- Pd at the Σ7 (321)[-111] symmetric tilt grain boundary in fcc Cu, substituting for Cu 3.4 Å from the boundary plane, one solute atom per 0.96 nm²: r²SCAN (remark: this method missed its lab check) E_seg relative to a substitutional site in bulk Cu (negative if bound) -0.06 eV